First-principles data

Crystal	Theory	Remark	Result
single Ti atom on suspended single-layer 1H-MoSe₂ with one V_Se in the top face	rev-vdW-DF2 on r2SCAN+rVV10 geometries	not checked against measurements; from below, a trap on the path costs more to leave	activation energy for passing through the sheet from above, starting from the landing site 3.53 eV; ΔE‡ for upward passage through the sheet, relative to the landing site on the lower face 0.47 eV
Bi adatom on free-standing O-doped 1H-MoS₂ monolayer (one upper-face S replaced by O)	RPBE on r2SCAN+rVV10 geometries	not checked against measurements; assumes that the spin changes freely	activation energy for passing through the sheet from above, starting from the landing site 7.66 eV; ΔE‡ for upward passage through the sheet, relative to the landing site on the lower face 7.67 eV
one potassium atom on a suspended hexagonal BN single layer with one boron monovacancy	rev-vdW-DF2 on r2SCAN+rVV10 geometries	not checked against measurements	out-of-plane migration barrier through the layer from the landing site 5.43 eV
Pd adatom on free-standing graphene with a 21.8° tilt grain boundary of pentagon-heptagon pairs	HSE06+rVV10 on r2SCAN+rVV10 geometries	not checked against measurements; assumes that the spin changes freely	out-of-plane migration barrier through the layer from the landing site 7.56 eV
one tin atom on a free-standing graphene sheet with a four-atom vacancy (a carbon atom and its three bonded neighbours removed)	RPBE on r2SCAN+rVV10 geometries	not checked against measurements; a lower path may be missing; leaving the opening costs more	out-of-plane migration barrier through the layer from the landing site 2.11 eV
one Ru adatom on freestanding monolayer h-BN with a single V_B, in-plane lattice expanded by 6% biaxially	RPBE on r2SCAN+rVV10 geometries	not checked against measurements; leaving the opening costs more	out-of-plane migration barrier through the layer from the landing site 0.79 eV
one Cu atom on free-standing monolayer h-BN with an isolated B vacancy, rim-substituted by 3 O atoms	rev-vdW-DF2 on r2SCAN+rVV10 geometries	not checked against measurements	out-of-plane migration barrier through the layer from the landing site 2.43 eV
isolated Pt atom on defective free-standing ML 1T-SnS₂ (one V_S, upper S sublayer)	rev-vdW-DF2 on r2SCAN+rVV10 geometries	not checked against measurements; from below, a trap on the path costs more to leave	activation energy for passing through the sheet from above, starting from the landing site 1.72 eV; ΔE‡ for upward passage through the sheet, relative to the landing site on the lower face 1.66 eV
single Sn atom on a freestanding h-BN sheet, one layer thick, with a divacancy	RPBE on r2SCAN+rVV10 geometries	not checked against measurements; leaving the opening costs more	out-of-plane migration barrier through the layer from the landing site 1.60 eV
single vanadium atom on free-standing graphene with a V2(555-777) defect	r2SCAN+rVV10	not checked against measurements; assumes that the spin changes freely	out-of-plane migration barrier through the layer from the landing site 2.86 eV
one Li atom on free-standing monolayer 1H-WS2 with a vacancy of one W and all its six S neighbours	RPBE on r2SCAN+rVV10 geometries	not checked against measurements; the empty opening is metastable; leaving the opening costs more	out-of-plane migration barrier through the layer from the landing site 0.02 eV
one In atom on suspended single-layer 1T-SnS₂ with a closest-spaced pair of V_S, one per face	r2SCAN+rVV10	not checked against measurements	out-of-plane migration barrier through the layer from the landing site 1.51 eV; permeation barrier across the sheet, referenced to the lowest-energy site 1.54 eV